- CuPd3Fe [Cmcm, orthorhombic], (010) face, 8.9 Å film: hybrid DFT (HSE06) calculated band gap 0.00 eV
- hafnium disulfide (HfS2) [R-3m, rhombohedral], two-dimensional structure, 1 layer: HSE06+D3 calculated band gap 2.11 eV; vs expt.: bulk HfS2 (P-3m1): band gap = 1.9 eV
- CdPb3Ta4O14 [R-3m]: hybrid DFT (HSE06) calculated band gap 3.05 eV
- ZnPtSr [P-62m, hexagonal], (10-10) face, 18.8 Å film: TASK calculated band gap 0.00 eV
- ReLaK2N4 [I-4, tetragonal], (100) face, 15.2 Å film: hybrid DFT (HSE06) calculated band gap 2.60 eV
- Al3B2As5 [I-4m2, tetragonal], (100) face, 7.4 Å film: hybrid DFT (HSE06) calculated band gap 0.88 eV
- copper niobate (CuNb2O6) [P-1, triclinic]: hybrid DFT (HSE06) (remark: not the ground state) calculated band gap 3.39 eV; vs expt.: CuNb2O6 (phase not stated): band gap = 1.9 eV
- Ti2VMo2 [R-3m]: DFT-PBEsol calculated band gap 0.00 eV
- Ru [R-3m], (0001) surface, 4.3 Å film: optB86b-vdW calculated band gap 0.00 eV; vs expt.: bulk Ru (hexagonal, P63/mmc): band gap = 0 eV (a metal, no gap)
- Hf2Ni2Zn3 [C2/m]: TASK calculated band gap 0.00 eV
- Y3GeC [Cmcm, orthorhombic]: mBEEF calculated band gap 0.00 eV
- Cs2TeCl4I2 [I4/mmm, tetragonal], (101) face, 12.5 Å film: DFT (r2SCAN) calculated band gap 2.23 eV
- Si4CGe3 [I-42m, tetragonal]: hybrid DFT (HSE06) calculated band gap 0.81 eV
- Ba2Sr4Bi3O2 [I4/mmm]: hybrid DFT (HSE06) calculated band gap 0.00 eV
- CdK2GeSe4 [I-42m, tetragonal], (100) face, 11.9 Å film: hybrid DFT (HSE06) calculated band gap 2.94 eV
- InSc2Se [P63/mmc, hexagonal], (11-20) face, 7.3 Å film: DFT (r2SCAN) calculated band gap 0.00 eV